Computed values

## Ba4Ti6HO13 [I4/mmm]
r2SCAN results
net magnetic moment: 0.0 μB/atom

## monoclinic NaLiAl<sub>3</sub>SbTe<sub>4</sub> [No. 6]
r2SCAN+rVV10 results
net magnetic moment: 0.0 μB/atom